DFT results

1. trigonal Ba₂SnTe₃ in P3̄m1, #164: DFT-PBEsol elastic Debye temperature 180.3 K
2. rhombohedral Ti₂Se₃ in R3̄c, #167, +1% biaxial strain in the (0001) plane, other dimensions held: DFT-HSE06 (remark: doubtful) calculated band gap 0.97 eV
3. V2MoCu in P4/mmm: HSE12s density of states within about 0.2 eV of the Fermi level 0.553 states/eV per atom, mean Fermi velocity 3.923 10⁵ m/s
4. orthorhombic SrZn₂Si₂N in Fmmm, #69: DFT-PBEsol volume 16.8 Å³/atom